Crystal & Symmetry & Case & Theory & Remark & Result \\
\hline
(010)-oriented γ-O$_2$Te surface & - & film thickness 5.1 Å & GGA-PBE & - & mean distance to the closest neighbouring atom 1.870 Å; slab thickness between the outermost nuclei 4.320 Å; min. internuclear distance 1.807 Å \\
(001)-oriented B20 RuSi surface & - & film thickness 21.3 Å & GGA-PBE & - & mean distance to the closest neighbouring atom 2.397 Å; slab thickness between the outermost nuclei 19.63 Å; min. internuclear distance 2.382 Å \\
(010)-oriented ordered Ta$_{0.5}$Nb$_{0.5}$P surface & No. 44 & film thickness 5.0 Å & GGA-PBE & - & mean distance to the closest neighbouring atom 2.460 Å; slab thickness between the outermost nuclei 3.405 Å; min. internuclear distance 2.387 Å \\
(100)-oriented AsMnW surface & No. 129 & film thickness 3.8 Å & GGA-PBE & doubtful & mean distance to the closest neighbouring atom 2.423 Å; slab thickness between the outermost nuclei 3.022 Å; min. internuclear distance 2.270 Å \\
PdNiSi2 & P21/m & (010) surface, 6.8 Å film & GGA-PBEsol & - & mean distance to the closest neighbouring atom 2.276 Å; slab thickness between the outermost nuclei 5.002 Å; min. internuclear distance 2.206 Å \\
(11$\bar{2}$0)-oriented ordered CdSe$_{0.5}$Te$_{0.5}$ surface & No. 156 & film thickness 4.4 Å & GGA-PBEsol & - & mean distance to the closest neighbouring atom 2.605 Å; slab thickness between the outermost nuclei 2.965 Å; min. internuclear distance 2.558 Å \\
(10$\bar{1}$0)-oriented C$_3$Ga$_2$InTl$_3$ surface & No. 189 & film thickness 5.3 Å & GGA-PBEsol & - & mean distance to the closest neighbouring atom 2.256 Å; slab thickness between the outermost nuclei 5.188 Å; min. internuclear distance 1.939 Å \\
(001)-oriented ordered NiGe$_{0.5}$Si$_{0.5}$ surface & No. 11 & film thickness 17.0 Å & GGA-PBEsol & - & mean distance to the closest neighbouring atom 2.289 Å; slab thickness between the outermost nuclei 15.88 Å; min. internuclear distance 2.251 Å \\
Br$_2$Pb & No. 186 & nanosheet, 3 layers thick & rev-vdW-DF2 & - & mean distance to the closest neighbouring atom 3.058 Å; thickness between the outermost atoms 16.07 Å; mean layer spacing 6.345 Å \\
PtS$_2$ & No. 164 & nanosheet, 4 layers thick & PBE+D3(BJ) & - & mean distance to the closest neighbouring atom 2.394 Å; thickness between the outermost atoms 16.62 Å; mean layer spacing 4.719 Å \\
In2NP & P3m1 & (11-20) surface, 3.9 Å film & GGA-PBE & - & mean distance to the closest neighbouring atom 2.173 Å; slab thickness between the outermost nuclei 3.028 Å; min. internuclear distance 2.063 Å \\
(100)-oriented Co$_2$Ir surface & No. 71 & film thickness 3.9 Å & GGA-PBEsol & doubtful & mean distance to the closest neighbouring atom 2.357 Å; slab thickness between the outermost nuclei 2.446 Å; min. internuclear distance 2.260 Å \\
chalcopyrite ZnSnP2 & I-42d & (110) surface, 4.0 Å film & GGA-PBEsol & - & mean distance to the closest neighbouring atom 2.355 Å; slab thickness between the outermost nuclei 2.568 Å; min. internuclear distance 2.302 Å \\
GaS & R-3m & sheet, 3 layers & PBE+D3(BJ) & - & mean distance to the closest neighbouring atom 2.358 Å; thickness between the outermost atoms 20.07 Å; mean layer spacing 7.709 Å \\
Mo$_3$S$_5$Se & - & nanosheet & GGA-PBE & - & mean distance to the closest neighbouring atom 2.425 Å; thickness between the outermost atoms 3.288 Å; a-axis length 5.548 Å; mean Se–neighbor distance (3 nearest neighbors) 2.541 Å; mean S–neighbor distance (3 nearest neighbors) 2.412 Å \\
(100)-oriented AuKS surface & No. 63 & film thickness 9.4 Å & r²SCAN & - & mean distance to the closest neighbouring atom 2.605 Å; slab thickness between the outermost nuclei 6.379 Å; min. internuclear distance 2.317 Å \\
(11$\bar{2}$0)-oriented AlAsGaN surface & No. 160 & film thickness 5.3 Å & GGA-PBEsol & - & mean distance to the closest neighbouring atom 2.022 Å; slab thickness between the outermost nuclei 4.537 Å; min. internuclear distance 1.834 Å \\
(110)-oriented fluorite-type Al$_2$Pt surface & No. 225 & film thickness 4.2 Å & GGA-PBE & - & mean distance to the closest neighbouring atom 2.488 Å; slab thickness between the outermost nuclei 2.015 Å; min. internuclear distance 2.488 Å \\
(11$\bar{2}$0)-oriented GePt$_2$SiTi$_2$ surface & No. 160 & film thickness 10.4 Å & r²SCAN & - & mean distance to the closest neighbouring atom 2.490 Å; slab thickness between the outermost nuclei 8.537 Å; min. internuclear distance 2.396 Å \\
(010)-oriented ordered Cd$_{0.5}$Zn$_{0.5}$Se surface & No. 8 & film thickness 10.3 Å & GGA-PBEsol & - & mean distance to the closest neighbouring atom 2.464 Å; slab thickness between the outermost nuclei 8.845 Å; min. internuclear distance 2.369 Å \\
(010)-oriented Ta$_2$W surface & No. 69 & film thickness 9.2 Å & GGA-PBEsol & - & mean distance to the closest neighbouring atom 2.730 Å; slab thickness between the outermost nuclei 6.869 Å; min. internuclear distance 2.701 Å \\
LaTaO4 & Cmc21 & (010) surface, 22.0 Å film & GGA-PBEsol & - & mean distance to the closest neighbouring atom 2.020 Å; slab thickness between the outermost nuclei 20.32 Å; min. internuclear distance 1.874 Å \\
TiNbO4 & Cmmm & (100) surface, 13.1 Å film & LDA & - & mean distance to the closest neighbouring atom 1.886 Å; slab thickness between the outermost nuclei 12.65 Å; min. internuclear distance 1.799 Å \\
(110)-oriented CoGeNiSi surface & No. 25 & film thickness 4.4 Å & GGA-PBEsol & - & mean distance to the closest neighbouring atom 2.329 Å; slab thickness between the outermost nuclei 2.684 Å; min. internuclear distance 2.301 Å \\